We ran DFT-HSE06 on a complex of a P-for-Si substitution and a P-for-Si substitution in disilicon dinitride oxide [Cmc2_1, No. 36] (remark: some electrons of P_Si–P_Si(-4) may be the host's own; P_Si–P_Si(-4) may not be converged; some electrons of P_Si(-3) may be the host's own) and found that its Eb (Fermi energy at the conduction band edge, isolated defects minus complex) is -1.46 eV.
We ran r2SCAN with HSE06 band edges on interstitial F in Na5Hf2F13 [C2/m] (remark: further charges may be stable) and found that its number of unpaired electrons in the 0 charge state is 1 and its number of unpaired electrons in the -1 charge state is 0.00.
We ran DFT-r2SCAN on the MgIr4ZnGa2 (101) surface [P4/mmm, No. 123] (terminated by a half layer of MgZn, with 2 Ir beneath) and found that its isotropic part of the surface stress tensor (positive for tension) is 2.4 N/m.
We ran r2SCAN+rVV10 with HSE06 band edges on a Sn-for-Bi substitution in La4Bi2S9 [Pnma, No. 62] (Wyckoff site 4c, atomic coordinates 0.43, 0.25, 0.44) and found that its number of unpaired electrons in the +1 charge state is 0.00, its number of unpaired electrons in the 0 charge state is 1 and its number of unpaired electrons in the -1 charge state is 0.00.
When a native Mo interstitial in tetragonal strontium molybdate is calculated with r2SCAN with HSE06 band edges (remark: further charges may be stable), the number of unpaired electrons in the +4 charge state is 0.00, the number of unpaired electrons in the +3 charge state is 1, the number of unpaired electrons in the +2 charge state is 0.00, the number of unpaired electrons in the +1 charge state is 1 and the number of unpaired electrons in the 0 charge state is 0.00.
When a vacant As site in ScAsS3 [Pnma, No. 62] is calculated with DFT-HSE06, the (+/-) level relative to the valence band maximum is 0.94 eV, the (+/-) level's depth below the conduction band minimum is 0.65 eV, the (-/3-) level relative to the valence band maximum is 1.48 eV and the (-/3-) level's depth below the conduction band minimum is 0.11 eV.
When the BaAl2Se4 (100) surface [P4/nbm, No. 125] (terminated by 2 Se, with BaAl2 beneath) is calculated with r2SCAN+rVV10, the occupied surface-state energy referenced to the valence band top is 0.20 eV and the isotropic part of the surface stress tensor (positive for tension) is 0.5 N/m.
We ran r2SCAN+rVV10 with HSE06 band edges on Ti on V's site in alpha-V2O5 [Pmmn] and found that its (2+/+) level relative to the valence band maximum is 1.25 eV, its (+/-) level relative to the valence band maximum is 1.53 eV and its (+/-) level's depth below the conduction band minimum is 1.73 eV.
When N on Si's site in Ti2Pt2SnSi [Pm] (site 1a at 0.25 0 0.24) is calculated with r2SCAN with HSE06 band edges (remark: further charges may be stable), the zero-phonon energy for hole capture at a centre of charge -2 is 0.74 eV, the relaxation energy for hole capture in charge state -2 is 0.10 eV, the average vibrational quantum for hole capture by a center of charge -2 is 30 meV, the lower-bound Huang-Rhys factor for capture of a hole by the defect with charge -2 is 3.4, the crossing-point barrier for nonradiative multiphonon hole capture by the center in charge state -2 is 0.98 eV and the vertical emission energy for radiative hole capture by the -2 state is 0.63 eV.
When the Sc6Ru7Al16 (110) surface [Fm-3m, No. 225] (terminated by a half layer of Al, with 2 Sc beneath) is calculated with DFT-r2SCAN, the WF is 4.10 eV.
When the Zn2GaCr3Te8 (01-12) surface [R-3m, No. 166] (terminated by a half layer of Cr2Te4, with Zn beneath) is calculated with r2SCAN+rVV10, the isotropic part of the surface stress tensor (positive for tension) is 0.4 N/m.
We ran DFT-r2SCAN on the Ba2Pd4AgSb3 (112) surface [P-4m2, No. 115] (PdSb-terminated, with Ba2Pd2AgSb beneath) and found that its isotropic part of the surface stress tensor (positive for tension) is 0.1 N/m.
We ran DFT-HSE06 on a complex of a S-for-As substitution and a N-for-As substitution in zinc-blende gallium(III) arsenide (remark: the host may rearrange around N_As–S_As(-1)) and found that its Eb (N_As⁰ + S_As⁺ + 2 e⁻ -> (N_As–S_As)⁻, isolated defects minus complex) is 0.10 eV.
We ran CCSD(T) embedded in RPA+ on Si diffusing interstitially in gallium(III) phosphide (zinc-blende, 2+ charge state) (remark: The region's orbitals weren't clearly set apart from the rest in both structures, so the two regions may not be alike; The program warned of embedding_orbital_count_uncertain) and found that its migration barrier in all three dimensions is 0.97 eV.
When the lanthanum vanadate (102) surface [P2_1/c, No. 14] (terminated by 2 O (out of LaVO4), with LaVO2 (out of LaVO4) and LaVO4 beneath) is calculated with DFT-r2SCAN, the surface energy γ is 0.77 J/m².
We ran DD-RSH-CAM on a vacant Te site in beryllium telluride [F-43m, No. 216] (remark: further charges may be stable) and found that its (2+/+) level relative to the valence band maximum is 1.39 eV, its (2+/+) level's depth below the conduction band minimum is 1.55 eV, its (+/0) level relative to the valence band maximum is 1.63 eV, its donor ionization energy (+/0) is 1.31 eV, its (0/2-) level relative to the valence band maximum is 2.33 eV and its (0/2-) level's depth below the conduction band minimum is 0.61 eV.
When the CuC5N2H5I (011) surface [P-1, No. 2] (H-terminated, with H and H beneath, from the bulk band edges) is calculated with r2SCAN+rVV10, the ionization potential is 4.49 eV.
When H in an interstitial position in GaAl2N3 [Cm, No. 8] is calculated with DFT-HSE06, the (+/-) level relative to the valence band maximum is 2.92 eV and the (+/-) level's depth below the conduction band minimum is 1.76 eV.
We ran DFT-r2SCAN on a dilute Sc solute in Co2Al5 [P6_3/mmc, No. 194] (remark: it replaces Al; with a chemical potential of -0.24 eV for the replaced atom) and found that its solution enthalpy referenced to the pure solute element is -0.29 eV.
When H in an interstitial position in luzonite-type Ga3AlAs4 (at the allowed chemical potentials that minimize its formation energy) is calculated with r2SCAN with HSE06 band edges, the formation energy (charge +1, Fermi level at VBM) is 1.33 eV, the formation energy (charge 0, Fermi level at VBM) is 2.70 eV and the formation energy (charge -1, Fermi level at VBM) is 3.11 eV.
When the (11-20) surface of Sr3ZnPtO6 [R-3c] (ending in 2 Sr over 2 O) is calculated with DFT-r2SCAN, the outward relaxation of surface Sr atoms relative to the slab center is -0.21 Å.
We ran r2SCAN with HSE06 band edges on a native O interstitial in Ga3AlO6 [P-1, No. 2] (remark: further charges may be stable) and found that its number of unpaired electrons in the +1 charge state is 1, its number of unpaired electrons in the 0 charge state is 0.00 and its number of unpaired electrons in the -2 charge state is 0.00.
We ran r2SCAN with HSE06 band edges on a vacant Hg site in HgP2 [Pna2_1, No. 33] (remark: further charges may be stable) and found that its acceptor ionization energy (0/-) is 0.12 eV, its (0/-) level's depth below the conduction band minimum is 1.80 eV, its (-/2-) level relative to the valence band maximum is 0.24 eV and its (-/2-) level's depth below the conduction band minimum is 1.68 eV.
When the MnFeB2 (012) surface [P2_1/m, No. 11] (terminated by 2 B, with MnFe beneath) is calculated with DFT-r2SCAN, the magnetic moment within the atomic spheres of the uppermost Fe atoms is 2.29 μ_B and the magnetic moment within the atomic spheres of the uppermost Mn atoms is 2.88 μ_B.